First-principles data

r²SCAN run on AgAl2CuS4 (I-4) (remark: doubtful) finished: mean lattice thermal conductivity at 300 K = 2.265 W/(m K), lattice thermal conductivity along the c axis at 300 K = 2.178 W/(m K), mean lattice thermal conductivity at 300 K with a single isotope of each element = 2.273 W/(m K)